{"formula": "TiSi3O8", "sg": "P-6m2", "case": "P-6m2 order with 50% unlike pairs", "xc": "PBEsol", "E_form [eV atom⁻¹]": -2.86}
{"formula": "PbSi4C5", "sg": "R3m, rhombohedral", "xc": "PBE", "E_form [eV atom⁻¹]": 0.25}
{"formula": "HfTi5C3N3", "sg": "Cm, monoclinic", "xc": "r²SCAN", "E_form [eV atom⁻¹]": -1.54}
{"formula": "Sr2NbSnO6", "sg": "P4/mmm", "xc": "PBE", "E_form [eV atom⁻¹]": -2.55}
{"formula": "ordered Hf0.5Zr0.5O2", "sg": "R-3m, rhombohedral", "xc": "vdW-DF-cx", "remark": "doubtful: it includes the strain energy of another functional's geometry", "E_form [eV atom⁻¹]": -3.65}
{"formula": "ordered Co2Ti0.5Zr0.5Si2", "sg": "C2/m, monoclinic", "xc": "PBE", "remark": "doubtful: it includes the strain energy of another functional's geometry", "E_form [eV atom⁻¹]": -0.68}
{"formula": "VPtSi", "sg": "F-43m", "xc": "r²SCAN", "E_form [eV atom⁻¹]": -0.56}
{"formula": "zinc-blende ZnSe", "sg": "F-43m, cubic", "xc": "revPBE", "E_form [eV atom⁻¹]": -0.68, "measured": "formation enthalpy -0.846 eV/atom"}